Calculated properties

With DFT-r2SCAN, we obtain for the (110) Zr3Sn4Sb2 surface (C2) a surface energy of 1.04 J/m².

Calculations on the (2-1-11) Pd7Ag2 surface (P-31m) with r2SCAN+rVV10 yield a surface energy of 1.70 J/m².

With r2SCAN+rVV10, we obtain for the (310) Ta8W surface (I4/mmm) a surface energy of 3.15 J/m².

Calculations on the (102) ZrNiGe2 surface (P4/nmm) with DFT-r2SCAN yield a surface energy of 1.50 J/m².

Calculations on the (120) surface of Li2CdSiO4 (Pmn21) with DFT-r2SCAN yield a surface energy of 0.76 J/m².

With DFT-r2SCAN, we obtain for the (001) V2Pd3 surface (I4/mmm) a surface energy of 1.30 J/m².

Calculations on the (20-21) surface of Hf3MnFe8 (P3m1) with DFT-r2SCAN yield a surface energy of 2.50 J/m².

With DFT-r2SCAN, we obtain for the (20-25) Ti13Co8Al9 surface (R3m) a surface energy of 2.34 J/m².

Calculations on the (11-20) Cs4BaI6 surface (R-3c) with DFT-r2SCAN yield a surface energy of 0.10 J/m².

With DFT-r2SCAN, we obtain for the (11-1) surface of Cr3Ni7 (C2/m) a surface energy of 2.53 J/m².

With DFT-r2SCAN, we obtain for the (111) HfNb2Mo surface (Fm-3m) a surface energy of 2.46 J/m².

Calculations on the (310) Cr3RhN surface (Pm-3m) with DFT-r2SCAN yield a surface energy of 2.19 J/m².